Calculated properties

[PET-OMat-S (machine-learned potential)] La₆LuSe₈ [#225]: volume = 29.7 Å³/atom
[r2SCAN] Ba₂CaSn₂O₇ [#139], pressure: 10 GPa: calculated smallest direct gap = 4.197 eV